We ran r²SCAN on the (10-10) surface of In3SbTe2 (P-3m1) (3.7 Å film) and found that its surface energy is 0.5 J/m².
We ran PBEsol on the ZnNiBe6 (11-20) surface (R-3m) (9.2 Å thick film) and found that its surface energy is 1.9 J/m².